First-principles data

Crystal; Symmetry; Case; Method; Remark; Result
a-Al₂O₃ on a-In₃GaZn₂O₈; -; "added N atom (bonded to 1 H at 1.03 Å and 3 O at 1.34 to 1.39 Å; 0.9 Å into the amorphous In3GaZn2O8 from the interface) at an O vacancy with added NH (charge +6; 0.6 Å into the amorphous In3GaZn2O8 from the interface) in a stack"; PBEsol ΔSCF on HSE06 geometries; "atoms' shifts narrowly missed their lab check; one small model of the interface; includes a wider rearrangement of the stack; an unsure alignment; atoms move off their sites; the passivant doesn't stay bonded at the defect"; core-level N 1s binding energy (from the valence band maximum of amorphous In3GaZn2O8, calibrated to one measured line) 406.03 eV
reactant complex of the gas-phase abstraction SiH(N(CH3)2)3 + Cl → SiH(N(CH2)(CH3))(N(CH3)2)2 + HCl; -; multiplicity: doublet; ωB97X-D3(BJ); -; "entropy at 298 K and 1 bar relative to the separated reactants -118.1 J/(mol K); Si-Cl distance (additional bond between the two reactants) 3.06 Å; Si-Cl Mayer bond order (additional bond between the two reactants) 0.13; N-Cl distance (additional bond between the two reactants) 2.41 Å; N-Cl Mayer bond order (additional bond between the two reactants) 0.42; total Hirshfeld charge on the first reactant's atoms 0.27 e"
O vacancy with added 2 H near the interface of SiO2 on Si0.75Ge0.25(001) strained to Si; -; distance from interface 1 into the Si₀.₇₅Ge₀.₂₅: 0.3 Å; HISS; "one site in one model; not checked against measurements"; "binding energy (positive if bound) relative to 2 free H atoms (charge 0 before and after) 5.15 eV; binding energy (positive if bound) relative to 2 free H atoms (Fermi level at the VBM of Si0.75Ge0.25) 5.15 eV; binding energy (positive if bound) relative to 2 free H atoms (Fermi level at mid-gap of Si0.75Ge0.25) 5.15 eV; binding energy (positive if bound) relative to 2 free H atoms (Fermi level at the CBM of Si0.75Ge0.25) 5.15 eV"
amorphous InGaZnO4 with 6.9 OH per nm²; -; reaction O-H* + W(NtBu)2(NMe2)2 → O-W(NtBu)2(NMe2)* + HNMe2 (first ligand exchange), 1.16 nm² cell; r2SCAN+rVV10; one patch of a glass that a learned potential made; "highest occupied level of the slab (before the step, relative to vacuum) -5.86 eV; lowest unoccupied level of the slab (before the step, relative to vacuum) -4.00 eV; highest occupied level of the slab (after the step, with any gaseous product gone, relative to vacuum) -5.30 eV; lowest unoccupied level of the slab (after the step, with any gaseous product gone, relative to vacuum) -3.69 eV"
CHOH adsorbed on Ru(0001) with a precoverage of 5.9 CH₃ nm⁻²; -; A = 1.02 nm²; optB88-vdW//rev-vdW-DF2; "the same calculation in rev-vdW-DF2 missed its lab check on clean surfaces; an adsorbed state may be short-lived"; "formation energy (against CH4(g), H2O(g) and H2(g)) 1.44 eV; change in adsorption energy from the clean surface (positive if weaker) 0.28 eV"
a free-standing (100) film of 6 cation layers cut from body-centred tetragonal (P42/mnm) AlN; -; indexed on a 5.3 × 5.3 × 3.1 Å cell, 2×1 cell, with 3 H2O taken up on each face per 33 Å² cell; LDA on r2SCAN+rVV10 geometries; not checked against measurements; "energy relative to the bulk wurtzite (P63mc) phase and free H2O at 0 K -277.7 meV per cation; energy of the crystal that it was cut from relative to the bulk wurtzite (P63mc) phase 81.2 meV per cation"
gaseous MoCl(PMe3); -; name: chloro(trimethylphosphine)molybdenum; binary-encounter-Bethe (BEB) theory on G0W0 levels//ωB97X-D3(BJ); not checked against measurements; "peak total electron-impact ionization cross section 24.4 Å²; electron energy at the peak of the ionization cross section 65 eV"
Cu₃Pd(100); Pm3̄m; L12 structure, 18.4 Å slab, relaxed in the 1×1 cell, cut between atomic planes 1.84 Å apart, with Cu outermost on one side and Cu and Pd on the other, on the side cut with Cu and Pd outermost, for the Cu atom 1.85 Å below the outermost atom; r2SCAN; -; "outward displacement from the bulk site 0.02 Å; lateral displacement from the bulk site 0.00 Å; Bader charge 0.16 e; shortest Cu-Cu distance 2.503 Å"